First-principles data

formula & space group & functional & formation energy [eV per atom] \\
\hline
Cs$_4$MnCl$_6$ & P4/mnc, no. 128 & r2SCAN+U+rVV10 & -2.10 \\